DFT results

When MoSe₂ (2H polytype, P63/mmc) containing 6.7×10²⁰ Br atoms per cm³ on 2.08% of its Se lattice sites (layered bulk, neutral dopants in a periodic supercell, undoped r2SCAN+rVV10 lattice parameters, without SOC) is calculated with LAK on r²SCAN+rVV10 geometries (remark: not checked against measurements), the energy of the conduction valley at 0.25 along K→H above the CBM, undoped host is 0.172 eV, the change upon doping in the energy offset from the CBM of the conduction valley at fractional position 0.25 on the path from K to H is 0.069 eV, the depth of the valence valley at K below the valence band edge in the undoped host is 0.315 eV and the change upon doping in how far the K valence valley lies below the VBM is -0.008 eV.
When MoSe₂ (2H polytype, P63/mmc) containing 3.2×10²⁰ Sb atoms per cm³ on 1% of its Se lattice sites (layered bulk, neutral dopants in a periodic supercell, undoped r2SCAN+rVV10 lattice parameters, without SOC) is calculated with r²SCAN on r²SCAN+rVV10 geometries (remark: not checked against measurements), the energy of the conduction valley at 0.25 along K→H above the CBM, undoped host is 0.179 eV, the change upon doping in the energy offset from the CBM of the conduction valley at fractional position 0.25 on the path from K to H is 0.007 eV, the depth of the valence valley at K below the valence band edge in the undoped host is 0.323 eV and the change upon doping in how far the K valence valley lies below the VBM is -0.069 eV.
When 2H-MoSe2 (P63/mmc) with Cl on 1.56% of the Se sites (5.0×10²⁰ cm⁻³) (bulk layered crystal, periodic array of neutral dopants, at the undoped r2SCAN+rVV10 lattice, site symmetry 3m, no spin-orbit coupling) is calculated with TASK on r²SCAN+rVV10 geometries (remark: not checked against measurements; another form is close in energy, and other methods may prefer it; its carriers are neither clearly free nor bound), the energy of the conduction valley at 0.25 along K→H above the CBM, undoped host is 0.033 eV, the depth of the valence valley at K below the valence band edge in the undoped host is 0.330 eV and the change upon doping in how far the K valence valley lies below the VBM is -0.007 eV.